Computed values

| Compound | Symmetry | Theory | Result |
|---|---|---|---|
| layered hexagonal MgMoN$_2$ | - | HSE06 with spin–orbit coupling | undoped Seebeck coefficient with scattering by density of states (600 K) 891 μV/K |
| CaAuP | P63/mmc | HSE06 with spin–orbit coupling | undoped Seebeck coefficient with scattering by density of states (300 K) -51 μV/K; undoped Seebeck coefficient with scattering by density of states (600 K) 4 μV/K; undoped Seebeck coefficient with scattering by density of states (900 K) 39 μV/K |